Simulation summary

Crystal	Space group	Case	Theory	Result
Ba4ZnO	Cmcm	-	r²SCAN	density ρ 3.89 g/cm^3; signed distance to the hull of all other phases (positive above) 48 meV atom⁻¹; energy of cohesion 3.03 eV/atom; electronic density of states at the Fermi level N(EF) 0.57 per eV per atom
Sr4RuO6	#167	-	r²SCAN	shear modulus G 56 GPa; Young's modulus E 143 GPa
BaSc2Si3O10	#11	-	r²SCAN	density ρ 3.93 g/cm^3; signed distance to the hull of all other phases (positive above) -6 meV atom⁻¹; energy of cohesion 6.67 eV/atom
YNiSb	F-43m	(310) surface, no spin	r²SCAN	surface formation energy 1.42 J/m2
(012) La2SnO5 surface	#62	-	r²SCAN	surface formation energy 1.01 J/m2
(0001) Cu8AlSi2 surface	#164	-	r²SCAN	surface formation energy 1.14 J/m2
(102) Rb2AgIn7 surface	#115	-	r²SCAN	surface formation energy 0.46 J/m2
Sc3Mg3Pd2	#123	-	r²SCAN	atomic volume 20.5 A^3/atom